| crystal | symmetry | theory | result |
|---|---|---|---|
| CeCrN2H | P4/mmm | r²SCAN shifted to the HSE06 gap | refractive index perpendicular to the c axis at 589 nm 4.97; nc(589 nm) 4.04 |
| LiSrBiS3 | P21/m | r²SCAN shifted to the HSE06 gap | index of refraction at 34° to the a-axis for a wavelength of 589 nm 2.80; refractive index at 589 nm at 47° to the c axis 2.92; refractive index for 589 nm light polarised parallel to the b-axis 2.94 |